crystal & case & theory & remark & energy relative to 1 perovskite SrSnO3 + 1 rock-salt SrO [meV per formula unit] \\
\hline
Ruddlesden-Popper Sr2SnO4 & stress-free & GGA-PBEsol & not checked against measurements & -136.1 \\